DFT results

[G0W0 with spin-orbit coupling] CsNaO (Pmn21): calculated electronic band gap = 3.41 eV
[HSE06] AlOCl (Pmmn): calculated electronic band gap = 7.42 eV
[PBEsol] TaVP (I4/mmm): calculated electronic band gap = 0.00 eV
[DD-r2SCANH with spin-orbit coupling] HfZrSe4S2 (Pm): calculated electronic band gap = 1.17 eV
[HSE06] chalcopyrite AgFeSe2 (I-42d): calculated electronic band gap = 1.66 eV [expt.: band gap = 0.23 eV (chalcopyrite)]
[HSE06] Mg2ZnWN4 (Pmn21): calculated electronic band gap = 4.36 eV
[HSE06] NaAs (P21/c): calculated electronic band gap = 1.19 eV
[HSE06] NaSrN (P4/nmm): calculated electronic band gap = 1.61 eV